[r²SCAN] Cs3AgH4 in Imm2: enthalpy of formation = -0.2 eV atom⁻¹
[WC] Mn3Sn2S2 in R-3m (remark: doubtful: it includes the strain energy of another functional's geometry): enthalpy of formation = -0.4 eV atom⁻¹
[DFT-LDA] TiMoTaC3 in P3m1 (remark: doubtful: it includes the strain energy of another functional's geometry): enthalpy of formation = -0.6 eV atom⁻¹
[r2SCAN-L] Sb4SSe5 in C2/m (remark: doubtful: it includes the strain energy of another functional's geometry): enthalpy of formation = -0.2 eV atom⁻¹
[HSE] CsCl-type ThBi: enthalpy of formation = -0.7 eV atom⁻¹
[PET-OMAD-S (machine-learned potential)] W2S2SeTe, two-dimensional crystal: enthalpy of formation = -0.6 eV atom⁻¹
[HSE] LiLuNiPb in F-43m: enthalpy of formation = -0.5 eV atom⁻¹
[r²SCAN] In2AlGa5P6Sb2 in Pm: enthalpy of formation = -0.3 eV atom⁻¹
[optB88-vdW] Mo5Ni2 in C2/m (remark: doubtful: it includes the strain energy of another functional's geometry): enthalpy of formation = 0.2 eV atom⁻¹
[GGA-PBEsol] La2CdS4 in Fd-3m: enthalpy of formation = -1.6 eV atom⁻¹
[HSE] CaAg2S2 in P-3m1: enthalpy of formation = -1.0 eV atom⁻¹
[GGA-PBEsol] ZrTi6C2N5 in Cm: enthalpy of formation = -1.7 eV atom⁻¹
[HSE] Sc4AlC2Pb in P-6m2: enthalpy of formation = -0.7 eV atom⁻¹
[PET-MAD-S 1.6 (machine-learned potential)] Na2CdGeS4 in I-42m: enthalpy of formation = -0.9 eV atom⁻¹
[r²SCAN] CsPbF3 in R3c: enthalpy of formation = -2.7 eV atom⁻¹
[GGA-PBEsol] NaKMg2BiSb in Aem2: enthalpy of formation = -0.5 eV atom⁻¹